Computed values

yttrium fluorosulfide [P6₃mc, no. 186] by PET-MAD-S 1.6 (machine-learned potential) -> E_form -3.3 eV atom⁻¹
YZrB4 [Immm] by mBEEF -> E_form -0.8 eV atom⁻¹